As1 Mg1 Ni2 (space group Cmcm), (0 1 0) facet, film 4.8 angstroms in thickness by PBEsol -> surface energy 1.16 J/m2
AlBAs2 (space group R3m), (11-20) surface, 3.7 Å film by r²SCAN+D3(BJ) -> surface energy 0.65 J/m2
La5 Sb6 Y1 (space group C2/m), (0 1 0) facet, film 6.8 angstroms in thickness by PBEsol -> surface energy 1.08 J/m2
Se2 Te1 Y2 (space group Immm), (0 1 0) facet, film 8.4 angstroms in thickness by PBEsol -> surface energy 0.40 J/m2
Co1 Sc5 (space group C2/m), (1 1 0) facet, film 12.4 angstroms in thickness by HSEsol (remark: doubtful: it includes the strain energy of another functional's geometry) -> surface energy 1.60 J/m2
Ca3N2 (space group P-3m1), (11-20) surface, 5.8 Å film by r²SCAN+rVV10 -> surface energy 1.40 J/m2
Hf2 N4 V1 Zr1 (space group R3m), (11-20) facet, film 6.3 angstroms in thickness by r²SCAN -> surface energy 2.64 J/m2
In1 Mg1 Pt2 (space group I4/mmm), (1 0 0) facet, film 4.2 angstroms in thickness by HISS (remark: doubtful: it includes the strain energy of another functional's geometry) -> surface energy 1.33 J/m2
LaYAgAl (space group F-43m), (110) surface, 5.2 Å film by r²SCAN -> surface energy 0.95 J/m2
VCoSi (space group P63mc), (11-20) surface, 7.7 Å film by optB88-vdW (remark: doubtful: it includes the strain energy of another functional's geometry) -> surface energy 2.72 J/m2
TiIr5 (space group Cmmm), (010) surface, 11.6 Å film by HISS (remark: doubtful: it includes the strain energy of another functional's geometry) -> surface energy 3.20 J/m2
Co2 Ir1 Ni1 (space group P-6m2), (11-20) facet, film 7.8 angstroms in thickness by r²SCAN -> surface energy 2.51 J/m2
Ti4RuFe3 (space group P4/mmm), (110) surface, 10.4 Å film by r²SCAN -> surface energy 2.87 J/m2
PbO2 (space group Pnma), (100) surface, 8.1 Å film by HSEsol+SOC (remark: doubtful: it includes the strain energy of another functional's geometry) -> surface energy 0.64 J/m2
Cr2 W1 (space group I4/mmm), (0 0 1) facet, film 4.4 angstroms in thickness by SCAN+rVV10 (remark: doubtful: it includes the strain energy of another functional's geometry) -> surface energy 3.06 J/m2
Pb3 S1 Se1 Te1 (space group C2/m), (1 1 0) facet, film 12.4 angstroms in thickness by PBEsol -> surface energy 0.30 J/m2